rigid-ion Morse (force field) predicts that ordered Ge0.75Si0.25O2 (C2/m) (+0.75% shear strain between [100] and [010]) has an E_strained − E_unstrained of 0.257 meV/atom and a shearing stress of 1.205 GPa.

PBEsol gives HfZrCN (P-6m2) (-2% biaxial strain in the (0001) plane) (remark: doubtful: it includes the strain energy of another functional's geometry) an E_strained − E_unstrained of 1.484 meV/atom.

PET-OMAD-S+D3(BJ) (machine-learned potential) predicts that GeSc2SeTe3 (Imm2) (+3% uniaxial strain along [010]) has an E_strained − E_unstrained of 10.30 meV/atom and a uniaxial stress (tension positive) of 4.071 GPa.

MACE-MPA-0 (machine-learned potential) predicts that LaPb2TaO6 (C2/m) (+3% biaxial strain in the (001) plane, other dimensions held) has an E_strained − E_unstrained of 21.57 meV/atom and a ⟨σ∥⟩ (tension positive) of 6.782 GPa.

LDA gives Al3As2Sb (I-4m2) (+1% biaxial strain in the (001) plane) an E_strained − E_unstrained of 1.542 meV/atom and a ⟨σ∥⟩ (tension positive) of 1.007 GPa.

SevenNet-0 (machine-learned potential) gives HfWN2 (P-6m2) (+2.4% biaxial strain in the (0001) plane) an E_strained − E_unstrained of 11.96 meV/atom and a ⟨σ∥⟩ (tension positive) of 6.446 GPa.

rigid-ion Morse (force field) gives BST 50/50 (BaSrTi2O6) (P4/mmm) (+1.6% uniaxial strain along [001]) an E_strained − E_unstrained of 1.387 meV/atom and a uniaxial stress (tension positive) of 2.212 GPa.

PBEsol predicts that chalcopyrite magnesium silicon nitride (-1.6% uniaxial strain along [001]) has an E_strained − E_unstrained of 0.607 meV/atom and a uniaxial stress (tension positive) of -1.123 GPa.

PBEsol gives Al6MoO12 (R-3) (+3.38% shear strain between [11-20] and [1-100]) an E_strained − E_unstrained of 4.011 meV/atom and a shearing stress of 4.211 GPa.

MACE-MPA-0 (machine-learned potential) predicts that a sheet of NbMoSe4 (+1.5% biaxial strain in its plane) has an E_strained − E_unstrained of 4.320 meV/atom and an average in-plane stress (tensile positive) of 1.379 N/m.

PBEsol gives In2Ga3AlAs6 (Cm) (-2% uniaxial strain along [100]) an E_strained − E_unstrained of 3.418 meV/atom and a uniaxial stress (tension positive) of -2.184 GPa.

PBE predicts that CaCu2O2 (I4_1/amd) (+2% biaxial strain in the (001) plane, other dimensions held) has an E_strained − E_unstrained of 2.427 meV/atom.

PBE gives Ruddlesden-Popper distrontium stannate (I4/mmm) (-1.5% biaxial strain in the (001) plane) an E_strained − E_unstrained of 4.720 meV/atom and a ⟨σ∥⟩ (tension positive) of -3.251 GPa.

PET-MAD-S 1.6 (machine-learned potential) predicts that perovskite-type RbNbO3 (Amm2) (-1% biaxial strain in the (001) plane) has an E_strained − E_unstrained of 2.426 meV/atom and a ⟨σ∥⟩ (tension positive) of -2.843 GPa.

EAM (force field) predicts that fluorite-type gold dialuminide (+1.6% uniaxial strain along [001]) has an E_strained − E_unstrained of -0.667 meV/atom and a uniaxial stress (tension positive) of -0.677 GPa.

EAM (force field) predicts that Fe4Co2PtNi (C2/m) (+2% biaxial strain in the (001) plane) has an E_strained − E_unstrained of 8.027 meV/atom and a ⟨σ∥⟩ (tension positive) of 5.283 GPa.